Simulation summary

Na3O in P-3m1 / r2SCAN+rVV10, from the optical spectrum / Drude plasma frequency 2.94 eV